Crystal  Theory  Shortest adsorbate-to-substrate C–Ir bond distance [Å]  Largest C-C bond length inside the adsorbate [Å]  Length of the C–H bond in the adsorbed state [Å]
CCHCHC(ads) on Ir(111)  rev-vdW-DF2  2.00  1.49  1.09